DFT results

1. Ni$_4$RhGaAl$_4$ (R3m): RPBE (remark: relaxed again to a volume 10% larger than its try's) hydrogen adsorption energy calculated with the RPBE functional -0.19 eV
2. LuScMg$_4$Rh$_4$ (010) surface (Cmmm): RPBE hydrogen adsorption energy calculated with the RPBE functional -0.03 eV, oxygen adsorption energy calculated with the RPBE functional -0.59 eV, ΔE_H* − ΔE_O* (RPBE) 0.56 eV
3. Pd$_2$RhTe$_3$ (001) surface (Pnma), slab: large: RPBE hydrogen adsorption energy calculated with the RPBE functional -0.08 eV, sulfur adsorption energy calculated with the RPBE functional 0.13 eV, ΔE_H* − ΔE_S* (RPBE) -0.21 eV
4. Ti2BN (R-3m), (01-18) surface: RPBE hydrogen adsorption energy calculated with the RPBE functional -1.22 eV
5. OsNb3Mo2Te8 (P1), (100) surface, slab: large: RPBE (remark: relaxed again to a volume 9% larger than its try's) hydrogen adsorption energy calculated with the RPBE functional 0.15 eV, sulfur adsorption energy calculated with the RPBE functional -0.51 eV, ΔE_H* − ΔE_S* (RPBE) 0.66 eV
6. Pd$_2$Pt$_2$Cu$_5$Au$_{11}$ (115) surface (P4/mmm): RPBE hydrogen adsorption energy calculated with the RPBE functional -0.42 eV, oxygen adsorption energy calculated with the RPBE functional 1.34 eV, ΔE_H* − ΔE_O* (RPBE) -1.75 eV
7. NbGa$_2$ (013) surface (Pnma), slab: large: RPBE hydrogen adsorption energy calculated with the RPBE functional -0.43 eV
8. MgNiPt$_4$Zn$_4$ (001) surface (P$\bar{1}$), slab: large: RPBE hydrogen adsorption energy calculated with the RPBE functional -0.43 eV, sulfur adsorption energy calculated with the RPBE functional -0.98 eV, ΔE_H* − ΔE_S* (RPBE) 0.55 eV